First-principles data

Crystal; Space group; System; Method; Remark; Result
Fe3GaB; No. 221; treated as non-magnetic; WC; doubtful: it includes the strain energy of another functional's geometry; ΔE relative to the FM-initialized calculation 147.6 meV per Fe atom
CoCuAl3; No. 156; -; DFT-PBEsol; -; average DOS within approximately ±0.2 eV of the Fermi level 0.275 states/eV per atom
BPO4; No. 1; biaxially strained by -3% in the (001) plane; DFT-PBEsol; -; CBM effective mass 0.86 m_0
MgZnO2; P-3m1; -2.4% uniaxial strain along [11-20]; DFT-PBEsol; -; CBM effective mass 0.30 m_0